Pd(AsF6)2 (space group P-1) | r²SCAN+rVV10 | magnetic moment 0.00 μB/atom
TiV3O8 (space group Cm) | r2SCAN | magnetic moment 0.25 μB/atom
PaOBr2 (space group R3m) | r²SCAN+rVV10 | magnetic moment 0.25 μB/atom
Ba8V7O22 (space group C2/m) | r²SCAN+U | magnetic moment 0.19 μB/atom